We ran r2SCAN+rVV10 on diyttrium trisulfide in #12 and found that its energy above hull is 35 meV/atom, its cohesive energy is 5.98 eV/atom and its density is 3.56 g/cm³. Measurements on Y2S3 (P21/m) find a cohesive energy of 5.91 eV per atom (heats of formation). Measurements on Y2S3 (monoclinic, P21/m) find a density of 3.87 g/cm³ (theoretical density). We ran r2SCAN+rVV10 on C14H16N2 in #14 and found that its bulk modulus is 13 GPa. When AcGeIrO6 in #163 is calculated with r2SCAN meta-GGA, the mean Bader basin volume (Ac) is 22.6 Å³, the mean Bader basin volume (Ge) is 6.2 Å³, the mean Bader basin volume (Ir) is 11.6 Å³ and the mean Bader basin volume (O) is 13.7 Å³. We ran r2SCAN+rVV10 on Na2CdSnSe2S2 in #5 and found that its energy of formation is -0.91 eV/atom. We ran HSE06 hybrid DFT on Li3ScNp2Se6 in #12 and found that its theoretical least direct gap is 1.66 eV. When Ca3C3Se in P3m1 is calculated with HSE06 hybrid DFT, the theoretical band gap is 2.07 eV. We ran r2SCAN meta-GGA on rhodium monohydride in #225 and found that its bulk modulus is 242 GPa. We ran r2SCAN+U+rVV10 on Ni2MnBr6 in C2/m and found that its mean electron mass is 5.00 m_e.